With r2SCAN+rVV10, we obtain for a freestanding ($\bar{1}$01)-oriented monoclinic ZrO$_{2}$ (P21/c) thin film with a thickness of 8 cation layers (surface loading of 3 HCl for every 35 Å² of each face) (remark: not checked against measurements) a surface stress along the cell's 5.23 Å edge (positive if tensile) of 0.59 N/m, a surface stress perpendicular to the cell's 5.23 Å edge (positive if tensile) of -3.27 N/m and a magnitude of the shear surface stress along the cell's 5.23 Å edge of 0.02 N/m.